| Formula | System | Functional | Remark | Barrier height for polarization switching [meV per formula unit] | Energy of the switched state relative to the initial state, with the dopant sites unchanged [meV per formula unit] |
|---|---|---|---|---|---|
| Y-doped wurtzite AlN with Y on 33.3% of cation sites | (0001) layer under equibiaxial strain of +3%, one Al32Y16N48 special quasi-random cell, domain-wall-free polarity inversion through the h-BN-like layered structure | DFT-PBEsol | not checked against measurements | 155.0 | 0.9 |